Calculations on the rhombohedral PbPtF6(11-20) surface (R-3m) (top layer 2 F, then PbPtF2) with DFT (r2SCAN) yield a filled surface-state level above Ev of 0.37 eV and an azimuthally averaged tensile surface stress of 0.8 N/m.

Calculations on the (210) surface of rock-salt CrN (Fm-3m) (ending in CrN over CrN) with DFT (r2SCAN) yield a filled surface-state level above Ev of 0.27 eV and an azimuthally averaged tensile surface stress of 2.2 N/m.

Calculations on the monoclinic BaMo2TeO9(100) surface (P2_1) (top layer O (out of 3 O), then 2 O (out of 3 O) and Mo2O) with DFT (r2SCAN) yield a filled surface-state level above Ev of 0.63 eV and an azimuthally averaged tensile surface stress of -0.3 N/m.

Calculations on the hexagonal tungsten bronze-type aluminum trifluoride(010) surface (top layer a half layer of Al, then F) with DFT (r2SCAN) yield a filled surface-state level above Ev of 1.11 eV and an azimuthally averaged tensile surface stress of 0.4 N/m.

Calculations on a (101)-oriented surface of triclinic disodium dichromate (Na2Cr2O7) (P-1) (top layer O, then NaO2) with DFT (r2SCAN) yield a filled surface-state level above Ev of 0.11 eV and an azimuthally averaged tensile surface stress of 0.2 N/m.

Calculations on the (001) surface of GeS2 (I-42d) (ending in half a plane of Ge over 2 S) with DFT (r2SCAN) yield a filled surface-state level above Ev of 0.56 eV and an azimuthally averaged tensile surface stress of 0.6 N/m.

With DFT (r2SCAN), we obtain for the orthorhombic BaAl4O7(100) surface (Pmn2_1) (top layer a half layer of BaO, then Al) a filled surface-state level above Ev of 1.28 eV, an energy separation of unfilled surface states below the conduction-band bottom of 0.53 eV and an azimuthally averaged tensile surface stress of -1.0 N/m.

Calculations on the double perovskite Ca2InNbO6(010) surface (top layer O, then O) with DFT (r2SCAN) yield a filled surface-state level above Ev of 0.54 eV, an energy separation of unfilled surface states below the conduction-band bottom of 0.64 eV and an azimuthally averaged tensile surface stress of -0.1 N/m.

Calculations on the orthorhombic Bi2GeO5(310) surface (Cmc2_1) (top layer O, then O) with DFT (r2SCAN) yield a filled surface-state level above Ev of 0.42 eV and an azimuthally averaged tensile surface stress of 0.0 N/m.

Calculations on a (100)-oriented surface of orthorhombic magnesium metavanadate (MgV2O6) (Amm2) (top layer a half layer of VO, then 2 O) with DFT (r2SCAN) yield a filled surface-state level above Ev of 0.19 eV and an azimuthally averaged tensile surface stress of 0.5 N/m.

Calculations on a (11-20)-oriented surface of black dioptase (copper metasilicate) (R-3) (top layer 2 O, then Si) with DFT (r2SCAN) yield a filled surface-state level above Ev of 0.94 eV, an energy separation of unfilled surface states below the conduction-band bottom of 0.35 eV and an azimuthally averaged tensile surface stress of -0.2 N/m.

With r2SCAN+U, we obtain for the trigonal Zn4CoO5(11-20) surface (P3m1) (top layer Zn4CoO5, then Zn4CoO5, pattern: 1 of 2 that end so) a filled surface-state level above Ev of 0.22 eV and an azimuthally averaged tensile surface stress of -0.6 N/m.

With r2SCAN+rVV10, we obtain for the trigonal Sr3Te2S(10-11) surface (P-3m1) (top layer a half layer of Sr, then Te, Sr and S) a filled surface-state level above Ev of 0.16 eV and an azimuthally averaged tensile surface stress of 0.2 N/m.

Calculations on the (11-1) surface of petedunnite (CaZnSi2O6) (C2/c) (ending in Si over 2 O) with DFT (r2SCAN) yield a filled surface-state level above Ev of 0.19 eV, an energy separation of unfilled surface states below the conduction-band bottom of 0.56 eV and an azimuthally averaged tensile surface stress of -1.5 N/m.

With r2SCAN+U, we obtain for the orthorhombic Ba2CoO4(100) surface (Pnma) (top layer O (out of BaO), then Ba (out of BaO) and Ba) a filled surface-state level above Ev of 0.24 eV and an azimuthally averaged tensile surface stress of 0.3 N/m.

With DFT (r2SCAN), we obtain for the monoclinic CoSi3P3(102) surface (P2_1) (top layer Si, then P) a filled surface-state level above Ev of 0.56 eV, an energy separation of unfilled surface states below the conduction-band bottom of 0.48 eV and an azimuthally averaged tensile surface stress of 0.2 N/m.

Calculations on a (10-2)-oriented surface of chondrodite (Mg5Si2O8F2) (top layer F, then Mg) with DFT (r2SCAN) yield a filled surface-state level above Ev of 0.28 eV, an energy separation of unfilled surface states below the conduction-band bottom of 0.75 eV and an azimuthally averaged tensile surface stress of -0.3 N/m.

With DFT (r2SCAN), we obtain for the triclinic Gd4Hf3O12(01-2) surface (P-1) (top layer 2 O, then O) a filled surface-state level above Ev of 0.46 eV, an energy separation of unfilled surface states below the conduction-band bottom of 0.17 eV and an azimuthally averaged tensile surface stress of 1.8 N/m.

Calculations on the alpha-cobalt metavanadate(010) surface (top layer a half layer of CoV2O6, then CoV2O6) with r2SCAN+U yield a filled surface-state level above Ev of 0.21 eV and an azimuthally averaged tensile surface stress of 0.3 N/m.

With DFT (r2SCAN), we obtain for the triclinic K2H7P3O9(001) surface (P-1) (top layer KO2, then K) a filled surface-state level above Ev of 0.46 eV and an azimuthally averaged tensile surface stress of 0.3 N/m.

With DFT (r2SCAN), we obtain for the triclinic Ag2Te4O11(010) surface (P-1) (top layer 2 O, then O) a filled surface-state level above Ev of 0.18 eV, an energy separation of unfilled surface states below the conduction-band bottom of 0.48 eV and an azimuthally averaged tensile surface stress of 0.6 N/m.

With DFT (r2SCAN), we obtain for the (110) surface of TiSn2O6 (P42/mnm) (ending in 3 O over Ti2Sn4O6) a filled surface-state level above Ev of 0.40 eV, an energy separation of unfilled surface states below the conduction-band bottom of 0.25 eV and an azimuthally averaged tensile surface stress of 0.7 N/m.

With DFT (r2SCAN), we obtain for the hexagonal LaAgO2(10-10) surface (P6_3/mmc) (top layer AgO2, then 2 La) a filled surface-state level above Ev of 0.40 eV and an azimuthally averaged tensile surface stress of 0.0 N/m.

Calculations on the β-cobalt tetraborate(100) surface (top layer O, then B) with r2SCAN+U yield a filled surface-state level above Ev of 0.80 eV and an azimuthally averaged tensile surface stress of 2.7 N/m.

With DFT (r2SCAN), we obtain for the LT-zirconium molybdate(010) surface (top layer a half layer of O, then O, Mo, 2 O, Zr, a half layer of O and O) a filled surface-state level above Ev of 1.46 eV and an azimuthally averaged tensile surface stress of 0.2 N/m.

With DFT (r2SCAN), we obtain for the orthorhombic CaAlB3O7(110) surface (Cmme) (top layer a half layer of BO, then O) a filled surface-state level above Ev of 0.86 eV and an azimuthally averaged tensile surface stress of 0.1 N/m.

With DFT (r2SCAN), we obtain for a (001)-oriented surface of monoclinic lithium indium diphosphate (LiInP2O7) (P2_1) (top layer a half layer of O, then PO, a half layer of O and O) a filled surface-state level above Ev of 2.00 eV, an energy separation of unfilled surface states below the conduction-band bottom of 0.25 eV and an azimuthally averaged tensile surface stress of 0.0 N/m.

With r2SCAN+rVV10, we obtain for the (001) surface of Ba2ErCl7 (P21/c) (ending in Cl over Ba, Cl and Cl) (remark: 4f levels left out) a filled surface-state level above Ev of 0.33 eV and an azimuthally averaged tensile surface stress of 0.5 N/m.

With DFT (r2SCAN), we obtain for the B8 barium monoxide(11-24) surface (top layer BaO, then BaO) a filled surface-state level above Ev of 0.10 eV and an azimuthally averaged tensile surface stress of 0.6 N/m.

With DFT (r2SCAN), we obtain for the monoclinic Pr2Ta2O7Cl2(40-1) surface (C2/m) (top layer Cl, then O) (remark: 4f levels left out) a filled surface-state level above Ev of 0.19 eV and an azimuthally averaged tensile surface stress of 0.5 N/m.

With r2SCAN+rVV10, we obtain for the (101) surface of BaSe3 (P-421m) (ending in Se over Ba, Se and Se) a filled surface-state level above Ev of 0.11 eV and an azimuthally averaged tensile surface stress of 0.4 N/m.

Calculations on the monoclinic La2MoN4(011) surface (P2_1/c) (top layer N, then N and LaN) with DFT (r2SCAN) yield a filled surface-state level above Ev of 0.24 eV, an energy separation of unfilled surface states below the conduction-band bottom of 0.34 eV and an azimuthally averaged tensile surface stress of 0.3 N/m.